Relaxed structures from a DFT study of the reaction AsH2* + H* → AsH* + H2(g) (elimination from an adsorbed fragment; the group's H leaves with the other site's H) at two bonded surface atoms (Ga-AsH2 and P-H) on otherwise clean GaP(110)

They can include metastable forms, forms that only their symmetry keeps from distorting, and reference structures, such as a clean host or a free molecule. Many lattices were held, and may come from another functional. Learned potentials proposed many of the starting structures, and made any amorphous part.

A slab (1 As, 30 Ga, 15 H and 30 P atoms), relaxed in r2SCAN+rVV10 with the first 24 atoms held:
76
Lattice="11.5332 0 0 0 10.8736 0 0 0 25" pbc="T T F"
H 1.922 3.625 6
H 5.767 3.625 6
H 9.611 3.625 6
H 1.922 9.062 6
H 5.767 9.062 6
H 9.611 9.062 6
H 0 0.534 6.114
H 3.844 0.534 6.114
H 7.689 0.534 6.114
H 0 5.97 6.114
H 3.844 5.97 6.114
H 7.689 5.97 6.114
P 0 1.359 7.282
P 3.844 1.359 7.282
P 7.689 1.359 7.282
Ga 1.922 2.718 7.282
Ga 5.767 2.718 7.282
Ga 9.611 2.718 7.282
P 0 6.796 7.282
P 3.844 6.796 7.282
P 7.689 6.796 7.282
Ga 1.922 8.155 7.282
Ga 5.767 8.155 7.282
Ga 9.611 8.155 7.282
P 1.923 4.018 9.212
P 5.767 4.007 9.227
P 9.61 4.013 9.219
Ga 3.851 5.372 9.179
Ga 7.685 5.371 9.177
Ga 11.53 5.371 9.175
P 1.922 9.448 9.219
P 5.768 9.447 9.22
P 9.608 9.452 9.214
Ga 3.846 10.806 9.169
Ga 7.687 10.812 9.177
Ga 11.531 10.808 9.177
P 3.85 1.294 11.098
P 7.687 1.279 11.117
P 11.528 1.28 11.122
Ga 1.915 2.644 11.101
Ga 9.604 2.649 11.12
P 3.846 6.706 11.131
P 7.692 6.71 11.123
P 11.527 6.716 11.115
Ga 1.923 8.074 11.113
Ga 5.769 8.076 11.117
Ga 9.609 8.086 11.109
Ga 5.781 2.661 11.151
P 1.916 4.055 13.008
P 1.917 9.464 13.039
P 5.785 9.456 13.048
P 9.598 9.466 13.029
Ga 3.86 10.782 13.008
P 5.775 3.976 13.09
P 9.599 4.007 13.061
Ga 3.888 5.377 13.121
Ga 7.665 5.374 13.102
Ga 11.505 5.391 13.093
Ga 11.525 10.817 13.096
Ga 7.687 10.864 13.116
Ga 1.774 2.348 14.531
Ga 1.907 7.703 14.546
Ga 9.597 7.72 14.548
Ga 9.58 2.251 14.593
Ga 5.757 7.7 14.57
P 3.884 1.402 14.86
Ga 5.957 2.685 15.083
P 11.518 6.576 15.149
P 7.693 1.1 15.17
P 11.516 1.111 15.183
P 3.823 6.583 15.166
P 7.686 6.576 15.158
H 3.702 0.528 15.96
As 5.779 3.979 17.146
H 7.242 3.695 17.463
H 5.351 2.702 17.871

A slab (1 As, 30 Ga, 15 H and 30 P atoms), relaxed in r2SCAN+rVV10 with the first 24 atoms held:
76
Lattice="11.5332 0 0 0 10.8736 0 0 0 25" pbc="T T F"
H 1.922 3.625 6
H 5.767 3.625 6
H 9.611 3.625 6
H 1.922 9.062 6
H 5.767 9.062 6
H 9.611 9.062 6
H 0 0.534 6.114
H 3.844 0.534 6.114
H 7.689 0.534 6.114
H 0 5.97 6.114
H 3.844 5.97 6.114
H 7.689 5.97 6.114
P 0 1.359 7.282
P 3.844 1.359 7.282
P 7.689 1.359 7.282
Ga 1.922 2.718 7.282
Ga 5.767 2.718 7.282
Ga 9.611 2.718 7.282
P 0 6.796 7.282
P 3.844 6.796 7.282
P 7.689 6.796 7.282
Ga 1.922 8.155 7.282
Ga 5.767 8.155 7.282
Ga 9.611 8.155 7.282
P 1.918 4.003 9.227
P 5.764 4.004 9.208
P 9.614 4.009 9.226
Ga 0.004 5.376 9.184
Ga 3.843 5.368 9.176
Ga 7.685 5.361 9.154
P 1.918 9.451 9.219
P 5.763 9.463 9.21
P 9.618 9.457 9.216
Ga 0.002 10.815 9.18
Ga 3.835 10.811 9.183
Ga 7.693 10.811 9.18
P 3.828 1.257 11.139
P 7.685 1.252 11.135
Ga 1.911 2.628 11.127
Ga 5.749 2.605 11.083
Ga 9.608 2.624 11.118
P 0.018 6.734 11.133
P 3.841 6.734 11.112
P 7.695 6.764 11.051
Ga 1.94 8.122 11.143
Ga 5.752 8.11 11.111
Ga 9.63 8.095 11.114
P 11.52 1.243 11.15
P 5.758 4.005 12.928
Ga 7.656 5.322 12.887
P 1.923 4.023 13.038
P 9.608 4.01 13.038
Ga 3.854 5.368 13.056
Ga 11.528 5.365 13.082
P 9.571 9.404 13.095
P 1.964 9.5 13.097
P 5.751 9.486 13.057
Ga 3.891 0.081 13.237
Ga 11.527 10.794 13.163
Ga 7.681 10.854 13.171
Ga 5.573 7.739 14.538
Ga 2.012 2.304 14.609
Ga 9.649 2.258 14.586
Ga 9.637 7.627 14.604
Ga 1.872 7.715 14.567
Ga 5.996 2.798 14.911
P 7.527 6.519 14.952
P 0.065 1.162 15.172
P 7.712 1.184 15.163
P 4.019 1.376 15.23
P 3.762 6.514 15.168
P 11.53 6.494 15.197
H 8.297 4.176 16.41
As 6.891 4.78 16.457
H 6.183 2.007 18.066
H 5.674 2.486 18.328

A slab (1 As, 30 Ga, 13 H and 30 P atoms), relaxed in r2SCAN+rVV10 with the first 24 atoms held:
74
Lattice="11.5332 0 0 0 10.8736 0 0 0 25" pbc="T T F"
H 1.922 3.625 6
H 5.767 3.625 6
H 9.611 3.625 6
H 1.922 9.062 6
H 5.767 9.062 6
H 9.611 9.062 6
H 0 0.534 6.114
H 3.844 0.534 6.114
H 7.689 0.534 6.114
H 0 5.97 6.114
H 3.844 5.97 6.114
H 7.689 5.97 6.114
P 0 1.359 7.282
P 3.844 1.359 7.282
P 7.689 1.359 7.282
Ga 1.922 2.718 7.282
Ga 5.767 2.718 7.282
Ga 9.611 2.718 7.282
P 0 6.796 7.282
P 3.844 6.796 7.282
P 7.689 6.796 7.282
Ga 1.922 8.155 7.282
Ga 5.767 8.155 7.282
Ga 9.611 8.155 7.282
Ga 7.686 5.359 9.148
P 1.919 4.002 9.228
P 5.765 4.004 9.207
P 9.615 4.007 9.226
Ga 0.005 5.376 9.186
Ga 3.843 5.367 9.177
P 1.919 9.451 9.219
P 5.764 9.463 9.209
P 9.619 9.457 9.215
Ga 0.002 10.815 9.181
Ga 3.836 10.811 9.183
Ga 7.694 10.811 9.181
P 7.698 6.766 11.044
P 3.831 1.256 11.139
P 7.687 1.251 11.137
Ga 1.913 2.628 11.13
Ga 5.751 2.604 11.083
Ga 9.611 2.621 11.118
P 0.022 6.734 11.134
P 3.844 6.733 11.113
Ga 1.943 8.123 11.144
Ga 5.755 8.11 11.109
Ga 9.634 8.096 11.115
P 11.524 1.242 11.152
P 5.76 4.004 12.926
Ga 7.659 5.318 12.872
P 1.927 4.021 13.044
P 9.613 4.01 13.036
Ga -0.001 5.364 13.084
Ga 3.857 5.369 13.059
P 9.578 9.402 13.098
P 1.97 9.501 13.098
P 5.759 9.485 13.055
Ga 3.899 0.081 13.236
Ga 0.001 10.794 13.167
Ga 7.689 10.852 13.174
Ga 5.578 7.739 14.533
Ga 2.022 2.302 14.618
Ga 9.656 2.26 14.587
Ga 9.639 7.627 14.609
Ga 1.877 7.717 14.57
Ga 6.008 2.798 14.909
P 7.531 6.514 14.94
P 0.071 1.164 15.176
P 7.721 1.182 15.165
P 4.03 1.375 15.229
P 0.001 6.496 15.2
P 3.769 6.517 15.17
H 8.332 4.181 16.369
As 6.922 4.774 16.455

A slab (1 As, 30 Ga, 13 H and 30 P atoms), relaxed in r2SCAN+rVV10 with the first 24 atoms held:
74
Lattice="11.5332 0 0 0 10.8736 0 0 0 25" pbc="T T F"
H 1.922 3.625 6
H 5.767 3.625 6
H 9.611 3.625 6
H 1.922 9.062 6
H 5.767 9.062 6
H 9.611 9.062 6
H 0 0.534 6.114
H 3.844 0.534 6.114
H 7.689 0.534 6.114
H 0 5.97 6.114
H 3.844 5.97 6.114
H 7.689 5.97 6.114
P 0 1.359 7.282
P 3.844 1.359 7.282
P 7.689 1.359 7.282
Ga 1.922 2.718 7.282
Ga 5.767 2.718 7.282
Ga 9.611 2.718 7.282
P 0 6.796 7.282
P 3.844 6.796 7.282
P 7.689 6.796 7.282
Ga 1.922 8.155 7.282
Ga 5.767 8.155 7.282
Ga 9.611 8.155 7.282
Ga 7.687 5.36 9.149
P 1.919 4.003 9.227
P 5.765 4.005 9.207
P 9.615 4.007 9.227
Ga 0.004 5.376 9.185
Ga 3.843 5.367 9.177
P 1.919 9.45 9.219
P 5.764 9.462 9.21
P 9.618 9.456 9.215
Ga 0.001 10.815 9.18
Ga 3.836 10.811 9.182
Ga 7.693 10.811 9.18
P 7.699 6.768 11.044
P 11.523 1.244 11.15
P 3.83 1.256 11.139
P 7.685 1.251 11.134
Ga 1.912 2.627 11.127
Ga 5.748 2.604 11.081
Ga 9.61 2.62 11.121
P 0.022 6.732 11.134
P 3.844 6.731 11.115
Ga 1.943 8.122 11.144
Ga 5.753 8.109 11.11
Ga 9.637 8.098 11.114
P 5.756 4.001 12.927
Ga 7.654 5.318 12.866
P 1.922 4.019 13.041
P 9.609 4.008 13.04
Ga 3.852 5.364 13.06
Ga 11.528 5.364 13.086
P 9.583 9.407 13.092
P 1.969 9.504 13.094
P 5.758 9.48 13.059
Ga 3.899 0.077 13.235
Ga 0.001 10.798 13.164
Ga 7.69 10.85 13.167
Ga 5.564 7.723 14.529
Ga 2.015 2.303 14.617
Ga 9.652 2.257 14.598
Ga 9.639 7.629 14.598
Ga 1.875 7.72 14.564
Ga 5.994 2.78 14.902
P 7.538 6.522 14.933
P 0.069 1.161 15.176
P 7.716 1.172 15.16
P 4.02 1.369 15.233
P 0 6.501 15.196
P 3.754 6.509 15.173
As 7.261 4.628 16.338
H 6.157 5.317 17.129

A slab (1 As, 30 Ga, 13 H and 30 P atoms), relaxed in r2SCAN+rVV10 with the first 24 atoms held:
74
Lattice="11.5332 0 0 0 10.8736 0 0 0 25" pbc="T T F"
H 1.922 3.625 6
H 5.767 3.625 6
H 9.611 3.625 6
H 1.922 9.062 6
H 5.767 9.062 6
H 9.611 9.062 6
H 0 0.534 6.114
H 3.844 0.534 6.114
H 7.689 0.534 6.114
H 0 5.97 6.114
H 3.844 5.97 6.114
H 7.689 5.97 6.114
P 0 1.359 7.282
P 3.844 1.359 7.282
P 7.689 1.359 7.282
Ga 1.922 2.718 7.282
Ga 5.767 2.718 7.282
Ga 9.611 2.718 7.282
P 0 6.796 7.282
P 3.844 6.796 7.282
P 7.689 6.796 7.282
Ga 1.922 8.155 7.282
Ga 5.767 8.155 7.282
Ga 9.611 8.155 7.282
P 1.922 4.01 9.223
P 5.766 4.02 9.204
P 9.616 4.017 9.216
Ga 0.006 5.378 9.183
Ga 3.841 5.376 9.182
Ga 7.689 5.371 9.171
P 1.922 9.446 9.222
P 5.762 9.447 9.219
P 9.613 9.446 9.217
Ga 0.001 10.81 9.181
Ga 3.842 10.808 9.179
Ga 7.689 10.804 9.175
P 3.854 1.299 11.113
P 7.695 1.281 11.109
P 11.532 1.275 11.131
Ga 1.918 2.65 11.129
Ga 5.779 2.649 11.088
Ga 9.614 2.649 11.111
P 0.008 6.709 11.139
P 3.833 6.699 11.144
P 7.684 6.715 11.11
Ga 1.928 8.097 11.137
Ga 5.758 8.074 11.113
Ga 9.613 8.071 11.11
P 5.757 3.999 12.999
P 9.587 4.023 13.042
P 9.605 9.445 13.029
P 5.79 9.461 13.031
Ga 3.926 0.012 13.102
P 1.909 3.984 13.089
Ga 3.841 5.365 13.142
Ga 7.666 5.388 13.085
Ga 11.532 5.371 13.126
P 1.963 9.515 13.053
Ga 7.697 10.831 13.083
Ga 11.518 10.808 13.113
Ga 9.508 2.266 14.547
Ga 1.716 2.199 14.575
Ga 1.935 7.747 14.551
Ga 5.771 7.717 14.557
Ga 9.611 7.702 14.556
Ga 5.945 2.573 14.814
P 7.685 6.562 15.149
P 7.642 1.081 15.157
P 11.361 1.092 15.189
P 0.016 6.595 15.158
P 3.846 6.597 15.168
P 3.5 0.922 15.27
As 4.276 2.846 16.475
H 5.004 1.948 17.472
